Pt4RhSc5 in No. 123
functional: r2SCAN
reflectance (λ = 450 nm): 18 %
reflectance (λ = 550 nm): 56 %
reflectance (λ = 633 nm): 65 %
reflectance (λ = 650 nm): 66 %

Mn3Ta2S8 in Pbam
functional: r2SCAN
remark: metallic, and in good metals electrons carry most of the heat
K/μ: 1.23
speed of sound (longitudinal): 3.48 km s⁻¹
shear wave velocity: 2.17 km s⁻¹
average elastic wave velocity vm: 2.39 km s⁻¹
Debye temp.: 261 K
minimum phonon thermal conductivity: 0.58 W/m·K

CoF8LiNa4 in No. 65
functional: r²SCAN+U
electron DOS mass mde: 25 m0
NC (300 K): 3.1e+21 cm⁻³
energy of the next same-spin conduction band above the lowest conduction band: 0.12 eV
m*_DOS,h: 20 m0
valence-band effective DOS at 300 K: 2.3e+21 cm⁻³
energy separation to the next valence band of the same spin: 0.02 eV

H3NiO7STb in No. 19
functional: r²SCAN+U
electron effective mass along [100]: 37 m0
conduction-band effective mass along b: 46 m0

K2VBr2Cl4 in I4/m
functional: r²SCAN+U+rVV10
number of 3p electrons per potassium atom in filled states: 6.0
occupied K 3p band center relative to the valence band maximum: -11.89 eV
number of 3d electrons per vanadium atom in filled states: 3.4
occupied V 3d band center relative to the valence band maximum: -2.60 eV
number of 4p electrons per bromine atom in filled states: 5.5
occupied Br 4p band center relative to the valence band maximum: -1.39 eV

Al3Au7 in No. 186
functional: r2SCAN
theoretical VBM–CBM gap: 0.0 eV

Rb3Fe2I8 in P1
functional: r²SCAN+U+rVV10
heat of formation: -1.0 eV/atom

Ce6GeMg23 in No. 225
functional: r2SCAN
number of 5d electrons per cerium atom in filled states: 2.8
mean energy of the filled cerium 5d states measured from the Fermi level: -1.24 eV
number of 4f electrons per cerium atom in filled states: 1.1
mean energy of the filled cerium 4f states measured from the Fermi level: -0.48 eV
number of 4s electrons per germanium atom in filled states: 1.4
mean energy of the filled germanium 4s states measured from the Fermi level: -7.75 eV

Cl10Gd6Ru in No. 2
functional: r²SCAN+rVV10 shifted to the HSE06 gap
theoretical energy difference ΔE (absorption onset minus band gap): 0.05 eV
direct absorption onset at α = 10 μm⁻¹: 1.57 eV
α_direct at λ = 589 nm: 8.6 per μm
ideal solar cell efficiency for a 0.5 μm thick absorber with direct absorption only: 21.9 %

Ba3Lu2O9W in No. 164
functional: r²SCAN shifted to the HSE06 gap
direct absorption onset at α = 1 μm⁻¹: 3.99 eV
theoretical energy difference ΔE (absorption onset minus band gap): 0.15 eV
direct absorption onset at α = 10 μm⁻¹: 4.72 eV
α_direct at λ = 589 nm: 0.00 per μm
ideal solar cell efficiency for a 0.5 μm thick absorber with direct absorption only: 0.0 %

NiRhTe4 in No. 12
functional: r²SCAN+rVV10
C11: 62.2 GPa
C12: 43.2 GPa
C13: 37.6 GPa
C22: 126 GPa
C23: 41.9 GPa
C33: 117 GPa

C12H17Cl2NO4 in No. 2
functional: r²SCAN+rVV10 shifted to the HSE06 gap
theoretical energy difference ΔE (absorption onset minus band gap): 0.17 eV
direct absorption onset at α = 10 μm⁻¹: 3.20 eV
α_direct at λ = 589 nm: 0.00 per μm
ideal solar cell efficiency for a 0.5 μm thick absorber with direct absorption only: 11.0 %

Ca5Ga2Pt in No. 140
functional: r2SCAN
energy width ΔE of the hyperbolic window: 0.00 eV
mean ε2 over 800–2500 nm (interband only, no Drude term): 33

Co4GeMn3 in No. 139
functional: r2SCAN
B0: 206 GPa

AgLaNi in No. 63
functional: r2SCAN
heat of formation: -0.3 eV/atom

Co9TiVW in No. 160
functional: r2SCAN
net magnetic moment μ: 0.5 μB per atom